First-principles data

* In2Mg2Sr (space group I4/mmm): r2SCAN volume-specific absorption cross-section σ_abs/V of a small sphere in H₂O (400–700 nm) 18 μm²/μm³, volume-specific absorption cross-section σ_abs/V of a small sphere in H₂O (700–1350 nm) 6.3 μm²/μm³
* In2La2Ca2N (space group I4_1/amd): r2SCAN volume-specific absorption cross-section σ_abs/V of a small sphere in H₂O (400–700 nm) 18 μm²/μm³, volume-specific absorption cross-section σ_abs/V of a small sphere in H₂O (700–1350 nm) 4.8 μm²/μm³
* Sr2PtAl (space group Amm2): r2SCAN volume-specific absorption cross-section σ_abs/V of a small sphere in H₂O (400–700 nm) 31 μm²/μm³, volume-specific absorption cross-section σ_abs/V of a small sphere in H₂O (700–1350 nm) 8.6 μm²/μm³
* CrNb2B2 (space group P4/mbm): r2SCAN volume-specific absorption cross-section σ_abs/V of a small sphere in H₂O (400–700 nm) 11 μm²/μm³, volume-specific absorption cross-section σ_abs/V of a small sphere in H₂O (700–1350 nm) 3.8 μm²/μm³
* BiPd8Ca3 (space group R3m): r2SCAN volume-specific absorption cross-section σ_abs/V of a small sphere in H₂O (400–700 nm) 18 μm²/μm³, volume-specific absorption cross-section σ_abs/V of a small sphere in H₂O (700–1350 nm) 5.3 μm²/μm³
* Al9Zn2Sr3 (space group Immm): r2SCAN volume-specific absorption cross-section σ_abs/V of a small sphere in H₂O (400–700 nm) 11 μm²/μm³, volume-specific absorption cross-section σ_abs/V of a small sphere in H₂O (700–1350 nm) 4.7 μm²/μm³
* Li13Cd3 (space group Amm2): r2SCAN volume-specific absorption cross-section σ_abs/V of a small sphere in H₂O (400–700 nm) 40 μm²/μm³, volume-specific absorption cross-section σ_abs/V of a small sphere in H₂O (700–1350 nm) 1.9 μm²/μm³
* Sr2ScRhO6 (space group Fm-3m): r2SCAN volume-specific absorption cross-section σ_abs/V of a small sphere in H₂O (400–700 nm) 10 μm²/μm³, volume-specific absorption cross-section σ_abs/V of a small sphere in H₂O (700–1350 nm) 4.7 μm²/μm³
* Al3Pt5La2 (space group Ibam): r2SCAN volume-specific absorption cross-section σ_abs/V of a small sphere in H₂O (400–700 nm) 20 μm²/μm³, volume-specific absorption cross-section σ_abs/V of a small sphere in H₂O (700–1350 nm) 5.4 μm²/μm³
* TiRuIrPt (space group Pmmm): r2SCAN volume-specific absorption cross-section σ_abs/V of a small sphere in H₂O (400–700 nm) 6.2 μm²/μm³, volume-specific absorption cross-section σ_abs/V of a small sphere in H₂O (700–1350 nm) 3.5 μm²/μm³
* CuRh2Ta (space group P4/mmm): r2SCAN volume-specific absorption cross-section σ_abs/V of a small sphere in H₂O (400–700 nm) 6.1 μm²/μm³, volume-specific absorption cross-section σ_abs/V of a small sphere in H₂O (700–1350 nm) 2.1 μm²/μm³
* WNb2Ta (space group P2/m): r2SCAN volume-specific absorption cross-section σ_abs/V of a small sphere in H₂O (400–700 nm) 13 μm²/μm³, volume-specific absorption cross-section σ_abs/V of a small sphere in H₂O (700–1350 nm) 5.0 μm²/μm³
* BiZr4AsP2 (space group P-6m2): r2SCAN volume-specific absorption cross-section σ_abs/V of a small sphere in H₂O (400–700 nm) 14 μm²/μm³, volume-specific absorption cross-section σ_abs/V of a small sphere in H₂O (700–1350 nm) 5.5 μm²/μm³
* Cu15Ni (space group P-6m2): r2SCAN volume-specific absorption cross-section σ_abs/V of a small sphere in H₂O (400–700 nm) 21 μm²/μm³, volume-specific absorption cross-section σ_abs/V of a small sphere in H₂O (700–1350 nm) 3.4 μm²/μm³
* FeY2B6 (space group Pbam): r2SCAN volume-specific absorption cross-section σ_abs/V of a small sphere in H₂O (400–700 nm) 13 μm²/μm³, volume-specific absorption cross-section σ_abs/V of a small sphere in H₂O (700–1350 nm) 3.6 μm²/μm³
* Ba3Si2N4 (space group Imma): r2SCAN volume-specific absorption cross-section σ_abs/V of a small sphere in H₂O (400–700 nm) 9.8 μm²/μm³, volume-specific absorption cross-section σ_abs/V of a small sphere in H₂O (700–1350 nm) 16 μm²/μm³